First-principles data

Calculations on LaH2I (space group R-3m) with vdW-DF2 (remark: without LO-TO splitting) yield a highest zone-center phonon of 1013 cm-1.
Calculations on CoPt2Pd (space group P4/mmm) (keeping the CoPt2Ni lattice) with WC yield a magnetic moment of 0.67 μB/atom.
With vdW-DF, we obtain for Ti2Ni3 (space group Cmcm) a density of states within about 0.2 eV of the Fermi level of 0.734 states/eV per atom.
Calculations on In6P4AsSb (space group P3m1) ((0001) in-plane biaxial strain of -2%) with r2SCAN meta-GGA yield a lattice constant a of 4.177 Å, a lattice constant c of 21.34 Å, a density of 5.198 g/cm³, a mean distance to the nearest neighbour of 2.580 Å, a shortest distance from In to its first shell of neighbours of 2.557 Å and a longest distance from In to its first shell of neighbours of 2.824 Å.